DFT results

* KYP2S6 (#2): DFT-r2SCAN elastic constant (C24) -6.6 GPa, elastic constant (C25) 3.2 GPa, elastic constant (C26) -4.4 GPa, elastic constant (C34) -5.4 GPa, elastic constant (C35) -7.1 GPa, elastic constant (C36) 1.5 GPa
* Ti2PdPtSn2 (#6): DFT-r2SCAN distance to the next valence band 0.00 eV